Task: estimate the r2SCAN meta-GGA result for a Ga atom (bonded to 4 O; to 5 O without the defect; 3.21 Å from the defect) at interstitial H (charge -1; as H on metal; nearest metals Ga at 1.7 Å, In at 1.9 Å, Ga at 3.1 Å, Ga at 3.2 Å and In at 3.2 Å) in amorphous oxide of In and Ga in the atomic ratio 1:2 (remark: not checked against measurements; a learned potential made the glass; usually not the lowest form at this charge; includes a lasting rearrangement of the glass; without the cell's charged background, about 0.2 eV higher per unit of positive charge; with the core hole its sign may differ).
Answer: initial-state Ga 1s core-level binding energy shift relative to the Ga average in the defect-free film 0.07 eV and Ga 1s binding energy shift without final-state effects, relative to the same atom in the absence of the defect -0.05 eV

Task: estimate the r2SCAN meta-GGA result for a Ga atom (neighbours O at 1.83, 1.85 and 1.94 Å; H at 1.58 Å; nearest metal Ga at 2.95 Å; 1.58 Å from the defect) at interstitial H (charge -1; as H on metal; nearest metals Ga at 1.6 Å, Zn at 2.1 Å, Zn at 2.8 Å, Ga at 2.9 Å and Zn at 3.5 Å) in amorphous oxide of Ga and Zn in the atomic ratio 2:1 (remark: not checked against measurements; a learned potential made the glass; usually not the lowest form at this charge; includes a lasting rearrangement of the glass; without the cell's charged background, about 0.2 eV higher per unit of positive charge; with the core hole its sign may differ).
Answer: initial-state Ga 1s core-level binding energy shift relative to the Ga average in the defect-free film -0.08 eV and Ga 1s binding energy shift without final-state effects, relative to the same atom in the absence of the defect -0.50 eV

Q: What does r2SCAN meta-GGA give for a Ga atom (bonded to 4 O; 2.70 Å from the defect) at interstitial H (charge +1; as a hydroxyl; nearest metals Ga at 2.3 Å, Ga at 2.4 Å, Ga at 2.7 Å, Ga at 2.9 Å and Ga at 3.0 Å) in amorphous Ga-Zn oxide (Ga:Zn = 5:1) (remark: not checked against measurements; a learned potential made the glass; without the cell's charged background, about 0.2 eV higher per unit of positive charge; with the core hole its sign may differ)?
A: The initial-state Ga 1s core-level binding energy shift relative to the Ga average in the defect-free film is 0.22 eV and the Ga 1s binding energy shift without final-state effects, relative to the same atom in the absence of the defect is -0.03 eV.

Q: What does r2SCAN meta-GGA give for a Ga atom (bonded to 5 O; 3.66 Å from the defect) at an O vacancy holding one H (charge +1; as H on metal; the missing O was bonded to 3 Ga; nearest metals Ga at 2.0 Å, Ga at 2.0 Å, Ga at 2.2 Å, Ga at 3.1 Å and Ga at 3.3 Å) in a-Ga₂O₃ (remark: not checked against measurements; a learned potential made the glass; without the cell's charged background, about 0.2 eV higher per unit of positive charge; with the core hole its sign may differ)?
A: The initial-state Ga 1s core-level binding energy shift relative to the Ga average in the defect-free film is 0.30 eV and the Ga 1s binding energy shift without final-state effects, relative to the same atom in the absence of the defect is 0.14 eV.

Q: What does r2SCAN meta-GGA give for a Ga atom (bonded to 5 O; 3.68 Å from the defect) at an O vacancy holding one H (charge -1; as H on metal; the missing O was bonded to 1 In and 2 Ga; nearest metals Ga at 1.7 Å, In at 1.9 Å, Ga at 2.1 Å, Ga at 3.1 Å and Ga at 3.6 Å) in amorphous In-Ga oxide (In:Ga = 1:5) (remark: not checked against measurements; a learned potential made the glass; metals trap two of the electrons, and in HSE06 such forms are almost never as stable as charge +1; without the cell's charged background, about 0.2 eV higher per unit of positive charge; with the core hole its sign may differ)?
A: The initial-state Ga 1s core-level binding energy shift relative to the Ga average in the defect-free film is 0.01 eV and the Ga 1s binding energy shift without final-state effects, relative to the same atom in the absence of the defect is -0.04 eV.

Q: What does r2SCAN meta-GGA give for a Ga atom (bonded to 4 O; 3.33 Å from the defect) at interstitial H (charge -1; as a hydroxyl; nearest metals Ga at 2.4 Å, Ga at 2.5 Å, In at 2.5 Å, Ga at 3.3 Å and Ga at 3.5 Å) in a-InGaZnO (In:Ga:Zn = 1:4:1) (remark: not checked against measurements; a learned potential made the glass; the structure isn't a minimum in HSE06; metals trap two of the electrons, and in HSE06 such forms are almost never as stable as charge +1; includes a lasting rearrangement of the glass; without the cell's charged background, about 0.2 eV higher per unit of positive charge; with the core hole its sign may differ)?
A: The initial-state Ga 1s core-level binding energy shift relative to the Ga average in the defect-free film is 0.17 eV and the Ga 1s binding energy shift without final-state effects, relative to the same atom in the absence of the defect is -0.05 eV.

Task: estimate the r2SCAN meta-GGA result for a Ga atom (bonded to 4 O; 3.41 Å from the defect) at an O vacancy with one H 2.6 Å away (charge -1; as H on metal; the missing O was bonded to 2 In and 2 Zn; the metals nearest to the vacant site are In at 1.6 Å, In at 2.0 Å, Zn at 2.2 Å, Zn at 2.3 Å and Ga at 3.4 Å) in low-density amorphous InGaZnO₄ (5.24 g/cm³) (remark: not checked against measurements; a learned potential made the glass; metals trap two of the electrons, and in HSE06 such forms are almost never as stable as charge +1; without the cell's charged background, about 0.2 eV higher per unit of positive charge; with the core hole its sign may differ).
Answer: initial-state Ga 1s core-level binding energy shift relative to the Ga average in the defect-free film 0.23 eV and Ga 1s binding energy shift without final-state effects, relative to the same atom in the absence of the defect 0.06 eV

Q: What does r2SCAN meta-GGA give for a Ga atom (neighbours O at 1.89, 1.96, 1.98 and 2.08 Å; H at 1.63 Å; nearest metal Ga at 2.96 Å; 1.63 Å from the defect) at an O vacancy with one H 3.9 Å away (charge -1; as H on metal; the missing O was bonded to 1 Ga and 3 Zn; the metals nearest to the vacant site are Zn at 1.5 Å, Zn at 1.6 Å, Zn at 1.8 Å, Zn at 2.0 Å and Zn at 3.3 Å) in amorphous oxide of Ga and Zn in the atomic ratio 1:2 (remark: not checked against measurements; a learned potential made the glass; metals trap two of the electrons, and in HSE06 such forms are almost never as stable as charge +1; without the cell's charged background, about 0.2 eV higher per unit of positive charge; with the core hole its sign may differ)?
A: The initial-state Ga 1s core-level binding energy shift relative to the Ga average in the defect-free film is 0.23 eV and the Ga 1s binding energy shift without final-state effects, relative to the same atom in the absence of the defect is 0.09 eV.

Task: estimate the r2SCAN meta-GGA result for a Ga atom (bonded to 4 O; 3.79 Å from the defect) at an O vacancy (charge 0; the missing O was bonded to 2 Ga and 1 Zn; nearest metals Ga at 1.6 Å, Zn at 1.7 Å, Ga at 2.8 Å, Zn at 3.0 Å and Ga at 3.2 Å) in amorphous oxide of Ga and Zn in the atomic ratio 1:1 (remark: not checked against measurements; a learned potential made the glass; with the core hole its sign may differ).
Answer: initial-state Ga 1s core-level binding energy shift relative to the Ga average in the defect-free film -0.25 eV and Ga 1s binding energy shift without final-state effects, relative to the same atom in the absence of the defect -0.03 eV

Task: estimate the r2SCAN meta-GGA result for a Ga atom (bonded to 5 O; 3.79 Å from the defect) at an O vacancy holding one H (charge -1; as H on metal; the missing O was bonded to 1 In, 2 Ga and 1 Zn; nearest metals In at 1.6 Å, Ga at 2.0 Å, Ga at 2.1 Å, Zn at 2.7 Å and Ga at 3.5 Å) in a-InGaZnO (In:Ga:Zn = 2:3:1) (remark: not checked against measurements; a learned potential made the glass; it may ionize in a larger cell; metals trap two of the electrons, and in HSE06 such forms are almost never as stable as charge +1; without the cell's charged background, about 0.2 eV higher per unit of positive charge; with the core hole its sign may differ).
Answer: initial-state Ga 1s core-level binding energy shift relative to the Ga average in the defect-free film -0.46 eV and Ga 1s binding energy shift without final-state effects, relative to the same atom in the absence of the defect 0.06 eV

Task: estimate the r2SCAN meta-GGA result for a Ga atom (neighbours O at 1.83, 1.85 and 1.92 Å; H at 1.58 Å; nearest metal Ga at 2.94 Å; 1.58 Å from the defect) at an O vacancy holding one H (charge -1; as H on metal; the missing O was bonded to 1 Ga and 3 Zn; nearest metals Ga at 1.8 Å, Zn at 2.0 Å, Zn at 2.0 Å, Zn at 2.6 Å and In at 3.3 Å) in a-InGaZnO (In:Ga:Zn = 1:3:6) (remark: not checked against measurements; a learned potential made the glass; it may ionize in a larger cell; metals trap two of the electrons, and in HSE06 such forms are almost never as stable as charge +1; without the cell's charged background, about 0.2 eV higher per unit of positive charge; with the core hole its sign may differ).
Answer: initial-state Ga 1s core-level binding energy shift relative to the Ga average in the defect-free film 0.24 eV and Ga 1s binding energy shift without final-state effects, relative to the same atom in the absence of the defect 0.45 eV

Q: What does r2SCAN meta-GGA give for a Ga atom (bonded to 4 O; 3.42 Å from the defect) at an O vacancy (charge +2; the missing O was bonded to 1 Ga and 3 Zn; nearest metals Zn at 2.4 Å, Zn at 2.5 Å, Zn at 2.6 Å, Ga at 2.7 Å and In at 3.1 Å) in a-InGaZnO (In:Ga:Zn = 3:2:1) (remark: not checked against measurements; a learned potential made the glass; without the cell's charged background, about 0.2 eV higher per unit of positive charge; with the core hole its sign may differ)?
A: The initial-state Ga 1s core-level binding energy shift relative to the Ga average in the defect-free film is -0.16 eV and the Ga 1s binding energy shift without final-state effects, relative to the same atom in the absence of the defect is 0.12 eV.